cleavage of the Sc–N bond by aqueous HF₂⁻ in the Sc(OH)F(H₂O)-NHSc(OH)₂(H₂O) cluster model of ScN, 3 extra explicit H2O, [etchant] = 1 M, incoming ligand coordinates to the metal first / ωB97M-V/SMD//B3LYP-D4 (remark: this method missed its lab check; the metal has fewer neighbors than in many solids, so may react far more easily than its film; the metal may hold too few waters; ωB97M-V's barriers on metals are below measured ones; forms with a further bridge, which can be much lower, were left out) / contribution of the gas-phase electronic energy to Δ‡G at T = 25 °C 82.6 kJ mol⁻¹ / continuum solvation correction ΔΔG_solv to the free-energy barrier at 25 °C -28.6 kJ mol⁻¹ / zero-point energy contribution to the Gibbs free energy of activation at 25 °C -9.3 kJ mol⁻¹ / thermal enthalpy contribution to the Gibbs free energy of activation at 25 °C -1.7 kJ mol⁻¹ / entropy term (-TΔS) of the free energy barrier at 25 °C 5.6 kJ mol⁻¹
the aqueous oxidation of the Ge-Ge bond of Ge(OGeH3)3-GeH3 (a cluster model of germanium under its native oxide) by H2O2, 3 further explicit waters, etchant at 1 mol/L, multistep oxidation / ωB97M-V/SMD//B3LYP-D4 (remark: this method missed its lab check; ωB97M-V's barriers for Ge and SiGe are far above those from measured etch rates) / contribution of the gas-phase electronic energy to Δ‡G at T = 25 °C -15.6 kJ mol⁻¹ / continuum solvation correction ΔΔG_solv to the free-energy barrier at 25 °C 67.9 kJ mol⁻¹ / zero-point energy contribution to the Gibbs free energy of activation at 25 °C 5.5 kJ mol⁻¹ / thermal enthalpy contribution to the Gibbs free energy of activation at 25 °C -5.4 kJ mol⁻¹ / entropy term (-TΔS) of the free energy barrier at 25 °C 69.4 kJ mol⁻¹
the aqueous cleavage of the In-O bond of In(OH)2(H2O)-OGa(OH)2(H2O) (a cluster model of an oxide of In, Ga, Zn or Sn, such as IGZO or ITO) by oxalic acid, 3 further explicit waters, etchant at 1 mol/L, a path on which the metal first binds the new group / ωB97M-V/SMD//B3LYP-D4 (remark: this method missed its lab check; the metal has fewer neighbors than in many solids, so may react far more easily than its film; the metal may hold too few waters; ωB97M-V's barriers on metals are below measured ones; forms with a further bridge, which can be much lower, were left out) / contribution of the gas-phase electronic energy to Δ‡G at T = 25 °C 75.9 kJ mol⁻¹ / continuum solvation correction ΔΔG_solv to the free-energy barrier at 25 °C -18.7 kJ mol⁻¹ / zero-point energy contribution to the Gibbs free energy of activation at 25 °C -1.2 kJ mol⁻¹ / entropy term (-TΔS) of the free energy barrier at 25 °C 7.6 kJ mol⁻¹
TiF₃-NH₂ + H₃PO₄ reaction in water (Ti–N cleavage, cluster model of an oxidized Ti nitride surface), 3 extra explicit H2O, [etchant] = 1 M, incoming ligand coordinates to the metal first / ωB97M-V/SMD//B3LYP-D4 (remark: this method missed its lab check; the metal has fewer neighbors than in many solids, so may react far more easily than its film; the metal may hold too few waters; ωB97M-V's barriers on metals are below measured ones) / contribution of the gas-phase electronic energy to Δ‡G at T = 25 °C -53.9 kJ mol⁻¹ / continuum solvation correction ΔΔG_solv to the free-energy barrier at 25 °C 107.7 kJ mol⁻¹ / zero-point energy contribution to the Gibbs free energy of activation at 25 °C -5.0 kJ mol⁻¹ / thermal enthalpy contribution to the Gibbs free energy of activation at 25 °C -1.2 kJ mol⁻¹ / entropy term (-TΔS) of the free energy barrier at 25 °C 3.0 kJ mol⁻¹
aqueous cleavage of the Si-O bond of Si(OH)3-OB(OH)3⁻ (a cluster model of borosilicate glass) by H3PO4 with H3O⁺, associative mechanism, 3 additional explicit waters, preformed etchant complex at 1 mol/L / ωB97M-V/SMD//B3LYP-D4 (remark: this method missed its lab check) / contribution of the gas-phase electronic energy to Δ‡G at T = 25 °C 32.2 kJ mol⁻¹ / continuum solvation correction ΔΔG_solv to the free-energy barrier at 25 °C 23.2 kJ mol⁻¹ / zero-point energy contribution to the Gibbs free energy of activation at 25 °C -4.8 kJ mol⁻¹ / thermal enthalpy contribution to the Gibbs free energy of activation at 25 °C -4.5 kJ mol⁻¹ / entropy term (-TΔS) of the free energy barrier at 25 °C 10.2 kJ mol⁻¹
F⁻-induced Si–O bond scission in the SiO₂ model cluster SiF₃-OSiH₃ in water, 6 additional explicit H₂O, etchant at 1 mol L⁻¹, associative reaction path / ωB97M-V/SMD//B3LYP-D4 (remark: this method missed its lab check) / contribution of the gas-phase electronic energy to Δ‡G at T = 25 °C -17.5 kJ mol⁻¹ / continuum solvation correction ΔΔG_solv to the free-energy barrier at 25 °C 52.9 kJ mol⁻¹ / zero-point energy contribution to the Gibbs free energy of activation at 25 °C -3.0 kJ mol⁻¹ / thermal enthalpy contribution to the Gibbs free energy of activation at 25 °C -0.1 kJ mol⁻¹ / entropy term (-TΔS) of the free energy barrier at 25 °C -1.5 kJ mol⁻¹
cleavage of the Sc–O bond by aqueous OH⁻ in the Sc(OH)F(H₂O)-OSc(OH)₂(H₂O) cluster model of Sc₂O₃, microsolvated by 3 additional H2O, c(etchant) = 1 mol/L, bond hydrolysis / ωB97M-V/SMD//B3LYP-D4 (remark: this method missed its lab check; the metal has fewer neighbors than in many solids, so may react far more easily than its film; the metal may hold too few waters; ωB97M-V's barriers on metals are below measured ones; forms with a further bridge, which can be much lower, were left out) / contribution of the gas-phase electronic energy to Δ‡G at T = 25 °C 80.3 kJ mol⁻¹ / continuum solvation correction ΔΔG_solv to the free-energy barrier at 25 °C -33.6 kJ mol⁻¹ / zero-point energy contribution to the Gibbs free energy of activation at 25 °C -9.6 kJ mol⁻¹ / thermal enthalpy contribution to the Gibbs free energy of activation at 25 °C 2.4 kJ mol⁻¹ / entropy term (-TΔS) of the free energy barrier at 25 °C -6.0 kJ mol⁻¹
hydrolytic cleavage of the silicon–oxygen bond of the SiO₂ model compound Si(OSiH₃)(OH)F-OSiH₃ facilitated by aqueous NH₃, 3 additional explicit H₂O, etchant at 1 mol L⁻¹, associative reaction path / ωB97M-V/SMD//B3LYP-D4 (remark: this method missed its lab check) / contribution of the gas-phase electronic energy to Δ‡G at T = 25 °C -10.8 kJ mol⁻¹ / continuum solvation correction ΔΔG_solv to the free-energy barrier at 25 °C -21.8 kJ mol⁻¹ / zero-point energy contribution to the Gibbs free energy of activation at 25 °C 16.9 kJ mol⁻¹ / thermal enthalpy contribution to the Gibbs free energy of activation at 25 °C -6.0 kJ mol⁻¹ / entropy term (-TΔS) of the free energy barrier at 25 °C 69.8 kJ mol⁻¹
H₃O⁺-assisted hydrolysis of Al(OH)₂(H₂O)–SbH₂ (a cluster mimicking AlSb) at the Al–Sb bond in water, microsolvated by 3 additional H2O, c(etchant) = 1 mol/L, bond hydrolysis / ωB97M-V/SMD//B3LYP-D4 (remark: this method missed its lab check; the metal has fewer neighbors than in many solids, so may react far more easily than its film; the metal may hold too few waters; ωB97M-V's barriers on metals are below measured ones) / contribution of the gas-phase electronic energy to Δ‡G at T = 25 °C 90.4 kJ mol⁻¹ / continuum solvation correction ΔΔG_solv to the free-energy barrier at 25 °C -72.3 kJ mol⁻¹ / zero-point energy contribution to the Gibbs free energy of activation at 25 °C 2.8 kJ mol⁻¹ / thermal enthalpy contribution to the Gibbs free energy of activation at 25 °C -1.6 kJ mol⁻¹ / entropy term (-TΔS) of the free energy barrier at 25 °C 4.2 kJ mol⁻¹
cleavage of the Ge–O bond by aqueous HF₂⁻ in the GeF₃-OGe(OH)₃ cluster model of GeO₂, 3 additional explicit H₂O, etchant at 1 mol L⁻¹, associative reaction path / ωB97M-V/SMD//B3LYP-D4 (remark: this method missed its lab check) / contribution of the gas-phase electronic energy to Δ‡G at T = 25 °C -39.1 kJ mol⁻¹ / continuum solvation correction ΔΔG_solv to the free-energy barrier at 25 °C 101.5 kJ mol⁻¹ / zero-point energy contribution to the Gibbs free energy of activation at 25 °C -6.5 kJ mol⁻¹ / thermal enthalpy contribution to the Gibbs free energy of activation at 25 °C -1.6 kJ mol⁻¹ / entropy term (-TΔS) of the free energy barrier at 25 °C 1.0 kJ mol⁻¹
aqueous cleavage of the Si-O bond of Si-OH at a corner of the cage Si4O6, whose other corners bear H (a cluster model of SiO2) by water (helped by H3PO4), 3 additional explicit H₂O, etchant at 1 mol L⁻¹, associative reaction path / ωB97M-V/SMD//B3LYP-D4 (remark: this method missed its lab check; a structure keeps a stray imaginary mode) / contribution of the gas-phase electronic energy to Δ‡G at T = 25 °C -56.7 kJ mol⁻¹ / continuum solvation correction ΔΔG_solv to the free-energy barrier at 25 °C 48.0 kJ mol⁻¹ / zero-point energy contribution to the Gibbs free energy of activation at 25 °C 9.8 kJ mol⁻¹ / thermal enthalpy contribution to the Gibbs free energy of activation at 25 °C -1.1 kJ mol⁻¹ / entropy term (-TΔS) of the free energy barrier at 25 °C 58.9 kJ mol⁻¹
aqueous cleavage of the Si-O bond of SiH(SiH3)2-OH (a cluster model of silicon) by acid hydrolysis with H3O⁺, 3 additional explicit H₂O, etchant at 1 mol L⁻¹, associative reaction path / ωB97M-V/SMD//B3LYP-D4 (remark: this method missed its lab check; probably too high, as the hydronium must stay beside the bond) / contribution of the gas-phase electronic energy to Δ‡G at T = 25 °C -43.7 kJ mol⁻¹ / continuum solvation correction ΔΔG_solv to the free-energy barrier at 25 °C 38.9 kJ mol⁻¹ / zero-point energy contribution to the Gibbs free energy of activation at 25 °C 4.5 kJ mol⁻¹ / thermal enthalpy contribution to the Gibbs free energy of activation at 25 °C -2.1 kJ mol⁻¹ / entropy term (-TΔS) of the free energy barrier at 25 °C 56.0 kJ mol⁻¹
aqueous H₂O₂ with HCl oxidizing the Ge-Ge bond of the germanium model cluster Ge(GeH₃)₃-GeH₃, one-step oxidation mechanism, with 3 additional explicit waters, etchant as a preformed complex at 1 M / ωB97M-V/SMD//B3LYP-D4 (remark: this method missed its lab check; probably too high, as this functional overestimates saddles with a long O-O bond; ωB97M-V's barriers for Ge and SiGe are far above those from measured etch rates) / contribution of the gas-phase electronic energy to Δ‡G at T = 25 °C 79.9 kJ mol⁻¹ / continuum solvation correction ΔΔG_solv to the free-energy barrier at 25 °C 12.2 kJ mol⁻¹ / zero-point energy contribution to the Gibbs free energy of activation at 25 °C -1.6 kJ mol⁻¹ / thermal enthalpy contribution to the Gibbs free energy of activation at 25 °C 2.1 kJ mol⁻¹ / entropy term (-TΔS) of the free energy barrier at 25 °C 52.9 kJ mol⁻¹
the aqueous cleavage of the Si-O bond of SiF3-OSiH3 (a cluster model of SiO2) by HF, 2 further explicit waters, etchant at 1 mol/L, associative path / ωB97M-V/SMD//B3LYP-D4 (remark: this method missed its lab check) / contribution of the gas-phase electronic energy to Δ‡G at T = 25 °C 45.2 kJ mol⁻¹ / continuum solvation correction ΔΔG_solv to the free-energy barrier at 25 °C -72.5 kJ mol⁻¹ / zero-point energy contribution to the Gibbs free energy of activation at 25 °C 12.9 kJ mol⁻¹ / thermal enthalpy contribution to the Gibbs free energy of activation at 25 °C -5.0 kJ mol⁻¹ / entropy term (-TΔS) of the free energy barrier at 25 °C 61.9 kJ mol⁻¹
aqueous cleavage of the Si-Si bond of SiF₃-SiF₃ (a cluster model of silicon) by F⁻, 3 additional explicit H₂O, etchant at 1 mol L⁻¹, associative reaction path / ωB97M-V/SMD//B3LYP-D4 (remark: this method missed its lab check) / contribution of the gas-phase electronic energy to Δ‡G at T = 25 °C 21.1 kJ mol⁻¹ / continuum solvation correction ΔΔG_solv to the free-energy barrier at 25 °C 22.5 kJ mol⁻¹ / zero-point energy contribution to the Gibbs free energy of activation at 25 °C -1.6 kJ mol⁻¹ / thermal enthalpy contribution to the Gibbs free energy of activation at 25 °C -2.0 kJ mol⁻¹ / entropy term (-TΔS) of the free energy barrier at 25 °C 2.9 kJ mol⁻¹
attack of aqueous HF₂⁻, accompanied by NH₄⁺, that breaks the Ge–Ge bond of the Ge cluster model Ge(GeH₃)₂(OH)-GeH₃, 3 additional explicit water molecules, 1 M preassociated etchant, direct pathway without adduct formation / ωB97M-V/SMD//B3LYP-D4 (remark: this method missed its lab check; ωB97M-V's barriers for Ge and SiGe are far above those from measured etch rates) / contribution of the gas-phase electronic energy to Δ‡G at T = 25 °C 75.7 kJ mol⁻¹ / continuum solvation correction ΔΔG_solv to the free-energy barrier at 25 °C -7.6 kJ mol⁻¹ / zero-point energy contribution to the Gibbs free energy of activation at 25 °C 4.1 kJ mol⁻¹ / thermal enthalpy contribution to the Gibbs free energy of activation at 25 °C -1.0 kJ mol⁻¹ / entropy term (-TΔS) of the free energy barrier at 25 °C 56.9 kJ mol⁻¹
aqueous cleavage of the B-O bond of B(OH)F-OSi(OH)₃ (a cluster model of borosilicate glass) by HF with HCl, associative mechanism, 3 additional explicit waters, preformed etchant complex at 1 mol/L / ωB97M-V/SMD//B3LYP-D4 (remark: this method missed its lab check; rough, as its top isn't a saddle) / contribution of the gas-phase electronic energy to Δ‡G at T = 25 °C 2.7 kJ mol⁻¹ / continuum solvation correction ΔΔG_solv to the free-energy barrier at 25 °C 43.0 kJ mol⁻¹ / zero-point energy contribution to the Gibbs free energy of activation at 25 °C -8.3 kJ mol⁻¹ / thermal enthalpy contribution to the Gibbs free energy of activation at 25 °C 1.1 kJ mol⁻¹ / entropy term (-TΔS) of the free energy barrier at 25 °C -3.1 kJ mol⁻¹
the aqueous cleavage of the Sc-N bond of ScF2(H2O)-NHSc(OH)2(H2O) (a cluster model of ScN) by HF2⁻, 3 further explicit waters, etchant at 1 mol/L, a path on which the metal first binds the new group / ωB97M-V/SMD//B3LYP-D4 (remark: this method missed its lab check; the metal has fewer neighbors than in many solids, so may react far more easily than its film; the metal may hold too few waters; ωB97M-V's barriers on metals are below measured ones; forms with a further bridge, which can be much lower, were left out) / contribution of the gas-phase electronic energy to Δ‡G at T = 25 °C 25.1 kJ mol⁻¹ / continuum solvation correction ΔΔG_solv to the free-energy barrier at 25 °C 23.8 kJ mol⁻¹ / zero-point energy contribution to the Gibbs free energy of activation at 25 °C -4.6 kJ mol⁻¹ / thermal enthalpy contribution to the Gibbs free energy of activation at 25 °C -3.8 kJ mol⁻¹ / entropy term (-TΔS) of the free energy barrier at 25 °C 6.9 kJ mol⁻¹
H₃O⁺-assisted hydrolysis of Si(OH)₂F–OSi(OH)₃ (a cluster mimicking SiO₂) at the Si–O bond in water, 1 further explicit water, etchant at 1 mol/L, associative path / ωB97M-V/SMD//B3LYP-D4 (remark: this method missed its lab check; with so few waters the barrier may be far off) / contribution of the gas-phase electronic energy to Δ‡G at T = 25 °C -33.0 kJ mol⁻¹ / continuum solvation correction ΔΔG_solv to the free-energy barrier at 25 °C 55.1 kJ mol⁻¹ / zero-point energy contribution to the Gibbs free energy of activation at 25 °C 13.9 kJ mol⁻¹ / thermal enthalpy contribution to the Gibbs free energy of activation at 25 °C -5.7 kJ mol⁻¹ / entropy term (-TΔS) of the free energy barrier at 25 °C 58.5 kJ mol⁻¹
Ge-Ge bond oxidation by aqueous H₂SO₅ in wet etching of germanium (modeled as a GeH(GeH₃)(OH)-GeH₃ cluster), +3 explicit H2O, [preassociated etchant] = 1 M, stepwise oxidation / ωB97M-V/SMD//B3LYP-D4 (remark: this method missed its lab check; B3LYP-D4 and ωB97M-V disagree, so the saddle may be misplaced; probably too high, as this functional overestimates saddles with a long O-O bond; ωB97M-V's barriers for Ge and SiGe are far above those from measured etch rates) / contribution of the gas-phase electronic energy to Δ‡G at T = 25 °C 73.9 kJ mol⁻¹ / continuum solvation correction ΔΔG_solv to the free-energy barrier at 25 °C -18.5 kJ mol⁻¹ / zero-point energy contribution to the Gibbs free energy of activation at 25 °C -1.8 kJ mol⁻¹ / thermal enthalpy contribution to the Gibbs free energy of activation at 25 °C 4.9 kJ mol⁻¹ / entropy term (-TΔS) of the free energy barrier at 25 °C 45.5 kJ mol⁻¹
the aqueous cleavage of the Al-O bond of AlCl2(H2O)-OAl(OH)2(H2O) (a cluster model of Al2O3) by OH⁻, 3 further explicit waters, etchant at 1 mol/L, hydrolysis / ωB97M-V/SMD//B3LYP-D4 (remark: this method missed its lab check; the metal has fewer neighbors than in many solids, so may react far more easily than its film; the metal may hold too few waters; ωB97M-V's barriers on metals are below measured ones; forms with a further bridge, which can be much lower, were left out) / contribution of the gas-phase electronic energy to Δ‡G at T = 25 °C -21.3 kJ mol⁻¹ / continuum solvation correction ΔΔG_solv to the free-energy barrier at 25 °C 59.9 kJ mol⁻¹ / zero-point energy contribution to the Gibbs free energy of activation at 25 °C -6.8 kJ mol⁻¹ / thermal enthalpy contribution to the Gibbs free energy of activation at 25 °C -0.3 kJ mol⁻¹ / entropy term (-TΔS) of the free energy barrier at 25 °C -1.7 kJ mol⁻¹
hydrolysis of the Si–O bond in SiF₃-OAl(OH)₂(H₂O) (aluminum silicate cluster model) by water in aqueous solution, neat H₂O, associative path, 3 added explicit H₂O / ωB97M-V/SMD//B3LYP-D4 (remark: this method missed its lab check; the metal has fewer neighbors than in many solids, so may react far more easily than its film; the metal may hold too few waters; forms with a further bridge, which can be much lower, were left out) / contribution of the gas-phase electronic energy to Δ‡G at T = 25 °C 52.0 kJ mol⁻¹ / continuum solvation correction ΔΔG_solv to the free-energy barrier at 25 °C -8.3 kJ mol⁻¹ / zero-point energy contribution to the Gibbs free energy of activation at 25 °C -4.2 kJ mol⁻¹ / thermal enthalpy contribution to the Gibbs free energy of activation at 25 °C -2.7 kJ mol⁻¹ / entropy term (-TΔS) of the free energy barrier at 25 °C 4.8 kJ mol⁻¹
the aqueous oxidation of the Ge-Si bond of GeH(SiH3)2-SiH3 (a cluster model of SiGe) by H2O2 with F⁻, 3 further explicit waters, etchant at 1 mol/L, its parts already together, multistep oxidation / ωB97M-V/SMD//B3LYP-D4 (remark: this method missed its lab check; ωB97M-V's barriers for Ge and SiGe are far above those from measured etch rates) / contribution of the gas-phase electronic energy to Δ‡G at T = 25 °C -32.4 kJ mol⁻¹ / continuum solvation correction ΔΔG_solv to the free-energy barrier at 25 °C 79.4 kJ mol⁻¹ / zero-point energy contribution to the Gibbs free energy of activation at 25 °C -2.5 kJ mol⁻¹ / thermal enthalpy contribution to the Gibbs free energy of activation at 25 °C 5.0 kJ mol⁻¹ / entropy term (-TΔS) of the free energy barrier at 25 °C 42.4 kJ mol⁻¹
cleavage of the Si–N bond by HF in water for the Si(NH₂)₃-NHBH₂ cluster model of SiBN, 3 additional explicit H₂O, etchant at 1 mol L⁻¹, associative reaction path / ωB97M-V/SMD//B3LYP-D4 (remark: this method missed its lab check; probably overstates the barrier, as another protonated group would leave first; ωB97M-V's Si-N barriers are far below those from measured etch rates) / contribution of the gas-phase electronic energy to Δ‡G at T = 25 °C 105.2 kJ mol⁻¹ / continuum solvation correction ΔΔG_solv to the free-energy barrier at 25 °C 1.2 kJ mol⁻¹ / zero-point energy contribution to the Gibbs free energy of activation at 25 °C -13.3 kJ mol⁻¹ / thermal enthalpy contribution to the Gibbs free energy of activation at 25 °C -0.5 kJ mol⁻¹ / entropy term (-TΔS) of the free energy barrier at 25 °C 0.8 kJ mol⁻¹
the aqueous cleavage of the Si-H bond of Si(CH3)3-H (a cluster model of hydrogen-rich SiC or SiCO) by F⁻, 3 further explicit waters, etchant at 1 mol/L, associative path / ωB97M-V/SMD//B3LYP-D4 (remark: this method missed its lab check) / contribution of the gas-phase electronic energy to Δ‡G at T = 25 °C 10.0 kJ mol⁻¹ / continuum solvation correction ΔΔG_solv to the free-energy barrier at 25 °C 42.9 kJ mol⁻¹ / zero-point energy contribution to the Gibbs free energy of activation at 25 °C -1.5 kJ mol⁻¹ / thermal enthalpy contribution to the Gibbs free energy of activation at 25 °C -2.2 kJ mol⁻¹ / entropy term (-TΔS) of the free energy barrier at 25 °C 55.3 kJ mol⁻¹
B–O bond breaking by HF₂⁻(aq) in the B(OH)₂-OSi(OH)₃ cluster model of borosilicate glass, etchant at 1 mol/L, no additional explicit waters, associative path / ωB97M-V/SMD//B3LYP-D4 (remark: this method missed its lab check; with so few waters the barrier may be far off) / contribution of the gas-phase electronic energy to Δ‡G at T = 25 °C 94.7 kJ mol⁻¹ / continuum solvation correction ΔΔG_solv to the free-energy barrier at 25 °C -31.1 kJ mol⁻¹ / zero-point energy contribution to the Gibbs free energy of activation at 25 °C -6.1 kJ mol⁻¹ / thermal enthalpy contribution to the Gibbs free energy of activation at 25 °C 1.2 kJ mol⁻¹ / entropy term (-TΔS) of the free energy barrier at 25 °C -3.2 kJ mol⁻¹
cleavage of the Si–O bond by HF in water for the SiF₃-OSi(OH)₃ cluster model of SiO₂, 2 additional explicit H₂O, etchant at 1 mol L⁻¹, associative reaction path / ωB97M-V/SMD//B3LYP-D4 (remark: this method missed its lab check) / contribution of the gas-phase electronic energy to Δ‡G at T = 25 °C 32.8 kJ mol⁻¹ / continuum solvation correction ΔΔG_solv to the free-energy barrier at 25 °C -59.4 kJ mol⁻¹ / zero-point energy contribution to the Gibbs free energy of activation at 25 °C 9.5 kJ mol⁻¹ / thermal enthalpy contribution to the Gibbs free energy of activation at 25 °C -2.7 kJ mol⁻¹ / entropy term (-TΔS) of the free energy barrier at 25 °C 58.1 kJ mol⁻¹